First-principles data

compound	space group	case	theory	result
CoMoAs2	P63/mmc, #194	(10-10) facet, t_film = 5.9 Å	r²SCAN	mean nearest-neighbour distance 2.353 Å; slab thickness d between the centres of the outermost atoms 4.729 Å; minimum nearest-neighbour distance 2.259 Å
PuTe (plutonium telluride)	Fm-3m, #225	-	HSE06	theoretical E_g 0.0 eV